Formula; Space group; Method; E_form [eV/atom]
Co10Al3B8; Immm, no. 71; r²SCAN; -0.3